First-principles data

| crystal | symmetry | method | bulk modulus B [GPa] | experimental value |
|---|---|---|---|---|
| tetragonal Zn3S2Te | I-4m2, No. 119 | WC | 65 | - |
| Sn2GeSiO8 | Cmmm | PBEsol | 226 | - |
| trigonal zirconium(IV) telluride (ZrTe2) | P-3m1, No. 164 | r2SCAN+D3(BJ) | 27 | - |
| B2 NiTi | - | PBEsol | 174 | bulk modulus = 140 GPa (B2) |